Within rev-vdW-DF2, InBN2 (R32) (under an applied pressure of 8 GPa) is found to have an atomic volume of 11 Å3/atom.
ScZnAlO4 (R3m) was studied in revTPSS (remark: doubtful: it includes the strain energy of another functional's geometry), where its E_f equals -2.7 eV/atom.
beta′-AuZn (+3% shear, axes [001] and [110]) was studied in MACE-MPA-0 (machine-learned potential) (remark: without LO-TO splitting), where its highest-frequency Γ mode without LO–TO splitting equals 137 1/cm.
Within MACE-MPA-0 (machine-learned potential), TiWCo6 (P4/mmm) is found to have an atomic volume of 12 Å3/atom.
molybdenum sulfide selenide (P-6m2) was studied in PET-MAD-S 1.6+D3(BJ) (machine-learned potential), where its atomic volume equals 19 Å3/atom.
SnSi2Ge3 (P3m1) (uniaxial strain ∥ [1-100]: -0.5%) was studied in r²SCAN, where its computed Eg equals 0.2 eV.
ordered In0.4Ga0.2Al0.4P (R3m) (uniaxial strain ∥ [1-100]: +1.2%) was studied in GFN1-xTB (tight binding), where its atomic volume equals 23 Å3/atom.
Within r²SCAN, Mo2WS9 (P-3m1) is found to have an E_f of -0.1 eV/atom.
Within PBE, ordered Zr0.5Hf0.5N (Pmmn) is found to have an average DOS within approximately ±0.2 eV of the Fermi level of 0.270 states/eV per atom.
Within PBEsol, Cd3SeTe2 (Imm2) (under an applied pressure of 4 GPa) is found to have a computed minimum direct band gap of 0.671 eV.
As measured, MoN (phase not stated) has a formation enthalpy of -17 kcal/mol. molybdenum mononitride (P63/mmc) was studied in r²SCAN, where its E_f equals -0.5 eV/atom.
Within LDA, GeSiO4 (Pmn21) (+1.5% shear strain between [001] and [100]) is found to have a computed minimum direct band gap of 2.949 eV.